Simulation summary

PtIn(0001) surface (P6/mmm), slab: large
functional: the study of adsorption in HSE06 (starting from r2SCAN's structures)
remark: on one of two sides that nearly tie
HSE06 ΔE_ads(S): -0.78 eV
ΔΔE_ads(H − S) from HSE06 hybrid DFT: 0.14 eV